{"compound": "ferroelectric orthorhombic HfO2", "system": "nitrogen–zirconium defect pair (NO–ZrHf), C1-symmetric defect at the 3-fold O site, q = +3", "method": "PBEsol at r²SCAN's lattice", "mean separation of the defect's nitrogen atom from 2 neighbouring oxygen atoms [Å]": 1.444}
{"compound": "HfZrO4", "space_group": "Pc", "system": "lanthanum–nitrogen defect pair (LaZr–NO), C1-symmetry defect of charge +2 at a 3-fold coordinated oxygen site, polar orthorhombic structure with alternating (001) layers of hafnium and zirconium", "method": "r2SCAN meta-GGA", "mean separation of the defect's nitrogen atom from 2 neighbouring oxygen atoms [Å]": 1.469, "net integrated spin magnetization [μB]": 0}
{"compound": "monoclinic ZrO2", "space_group": "P21/c", "system": "N on O's site next to Y on Zr's site, charge +3, at a 3-fold site of O, C1 symmetry", "method": "r2SCAN meta-GGA", "mean separation of the defect's nitrogen atom from 2 neighbouring oxygen atoms [Å]": 1.361, "net integrated spin magnetization [μB]": 1}